Calculated properties

the reaction SiH2OH* → SiHOH* + H* on Mo(110)
functional: optB88-vdW//rev-vdW-DF2
remark: not checked against measurements
ΔE of reaction with adsorbates at infinite separation: -0.42 eV

the reaction CH2CHCH2* + O* → CH2CCH2* + OH* on Ru(0001)
functional: rev-vdW-DF2
remark: not checked against measurements
ΔE of reaction with adsorbates at infinite separation: 0.62 eV